DFT results

crystal & space group & system & theory & remark & result \\
\hline
Magnéli phase Ti$_6$O$_{11}$ & P$\bar{1}$ & - & rev-vdW-DF2 & has imaginary modes; open d shells are described poorly without a U & energy above this structure for a polymorph in space group C2/m 0.010 eV/atom \\
monoclinic HfO$_2$($\bar{1}$11) hydroxylated to 2.3 bridged and 2.3 terminal OH groups/nm² & - & Al atom (bonded to 3 C, and to 2 O of the surface) of intact adsorbed AlMe3, coverage 0.76 per nm² & r2SCAN ΔSCF on r2SCAN+rVV10 geometries & its lab check passed, but had no case like this; its calibration, in a metal, may not carry over & Al 2p3/2 core-level binding energy (CLBE, from the surface's pre-adsorption vacuum level, aligned to one measured peak) 78.25 eV \\
amorphous In-Ga-Zn oxide (In:Ga:Zn = 3:1:1) & - & O atom (bonded to 2 Ga and 1 Zn at 1.83 to 1.97 Å), defect-free, quenched sample 4 & r2SCAN with semicore states & such values missed their lab check; a learned potential made the glass & ¹⁷O C_Q 4.62 MHz \\
bcc Mo(110) / Si-terminated fluorite CoSi2(111) junction & - & listed from the bottom up, matched at 12:7 surface cells, strained by up to 1.7%, each crystal's close-packed rows turned from the last one's by 24° & RPBE & the same calculation in r2SCAN missed its lab check; an idealized interface & W$_a$ for CoSi$_2$ over Mo 3.15 J/m² \\
dissociation of an isolated SO$_2$F molecule into SO$_2$ and F⁻ upon capture of a free electron & - & - & CCSD(T)//ωB97X-D3(BJ) & not checked against measurements & thermochemical onset at 0 K -1.64 eV \\
(111) face of bare copper & - & ordered monolayer of the carboxylic acid C13H10O2 (R-COOH → RCOO* + ½ H2, R = biphenyl-4-yl), 3.64 molecules per nm², 1 per cell & optB88-vdW on rev-vdW-DF2 geometries & this kind of calculation missed its lab check; such changes were mostly too negative; noisy by about 0.05 eV & Φ$_{coated}$ − Φ$_{uncoated}$ -1.17 eV \\
a-InGaZnO$_4$ (cooling rate 270 K/ps) & - & Ga atom (neighbours O at 1.87, 1.92, 1.93, 1.94 and 2.01 Å; nearest metal Ga at 2.79 Å), defect-free, quenched sample 8 & LAK ΔSCF on r2SCAN geometries & not checked against measurements; a learned potential made the glass & Ga 2p core-level binding energy shift relative to the Ga average in the defect-free film -0.27 eV \\
hydroxylated m-ZrO$_2$($\bar{1}$11) with 4.5 bridging OH/nm² & - & inhibitor layer of aniline (bound by aniline + OH* → C6H6N* + H2O), 1.33 nm² cell & ωB97M-V//r2SCAN+rVV10 & r2SCAN+rVV10 missed its lab check on layers' densities and losses & incremental reaction energy per molecule from 0 to 0.8 molecules per nm² -0.02 eV; incremental reaction energy per molecule from 0.8 to 1.5 molecules per nm² -0.09 eV; incremental reaction energy per molecule from 1.5 to 2.3 molecules per nm² -0.10 eV; incremental reaction energy per molecule from 2.3 to 3 molecules per nm² 0.42 eV \\
Cl_Ni substitutional defect at the NiAl(110)/Ru(0001) coincidence-lattice interface & - & one solute atom per 0.93 nm², matched at 8:15 surface cells, rotated by 30°, Ru strained by -0.2% and -2.2% & DFT (r2SCAN) & not checked against measurements; an idealized interface, with no sites tried inside the Ru; the conductor would break within itself first & free-surface segregation energy (substitutional, bulk NiAl reference, solute on the NiAl fracture face, negative = binding) -4.99 eV \\
bare, unpassivated NiSi(010) (space group No. 62, Pnma setting, b shortest) & - & F atom (bonded to Si of the surface) of reacted HF (split into F (on Si) and H (on Si)), coverage 0.89 per nm² & RPBE ΔSCF on r2SCAN+rVV10 geometries & not checked against measurements; the thin slab distorts; the surface is metastable, as it has a lower form; other products may be lower & F 1s core-electron binding energy shift (ΔCEBE) relative to F bound to H in an isolated HF molecule once the adsorbate-free substrate's work function is added -4.77 eV \\
an adlayer of NH on Al-terminated γ-TiAl(110) & - & 1.37 nm² cell & optB88-vdW//rev-vdW-DF2 & not checked against measurements; the surface itself rearranges; may be far too high, as forms that rebuild the surface were set aside & adlayer formation energy per adsorbate at 15.3/nm², with gaseous NH$_3$ and H$_2$ as reference states -0.91 eV \\
bare molybdenum(110) & - & reaction pyrrole → C4H4N* + H* (by C-H scission), 1.12 nm² cell & RPBE//r2SCAN+rVV10 & r2SCAN+rVV10 missed its lab check on barriers & activation barrier from the adsorbed state 0.89 eV; energy of the transition state with respect to the separated reactants 0.02 eV \\
the reaction Zn(C2H5)(acac)* → Zn(C2H5)* + acac* on Rh(111) & - & acac: acetylacetonate & rev-vdW-DF2 & this method missed its lab check & forward barrier E$_a$,fwd, referenced to the adsorbed reactant 0.15 eV; E$_{TS}$ relative to the gas-phase reactant -2.21 eV \\
Si(001)-(2×1):H & - & reaction GeH3SiH3(g) + H* → GeH3* + SiH4(g) (exchange with a surface group; the molecule's Ge atom gives one of its own H atoms to the leaving group, and takes the surface's) at a surface Ge atom next to Ge, 2.36 nm² cell & HSE06-D3(BJ)//r2SCAN+rVV10 with a ωB97M-V cluster correction & not checked against measurements & pre-reaction adsorption energy (negative = energetically favorable) -0.50 eV; reaction energy with reactants and products at infinite separation -0.51 eV; reaction energy ΔE$_r$ before product desorption, referenced to the separated reactants -0.71 eV; energy cost of releasing the product molecule from the surface into the gas phase 0.21 eV \\
α-cristobalite SiO$_2$(101) with 4.9 Q³ silanols/nm² & - & C atom (in C6H19N3Sb; bonded to 3 H and N; C-N 1.48 Å; one of 2 alike) of reacted Sb(NMe2)3 (turned into C6H19N3Sb (with H from the slab, on O)), coverage 0.61 per nm² & r2SCAN ΔSCF on r2SCAN+rVV10 geometries & its lab check passed, but had no case like this; other products may be lower; less sure, as electrons probably drifted into a level that the hole pulls down & C 1s core-level binding energy (CLBE, from the surface's pre-adsorption vacuum level, aligned to one measured peak) 291.76 eV \\
gas-phase ion-pair formation e⁻ + InHMe → InMe⁺ + H⁻ + e⁻ & - & - & CCSD(T)//ωB97X-D3(BJ) & not checked against measurements & thermochemical onset at 0 K 8.02 eV \\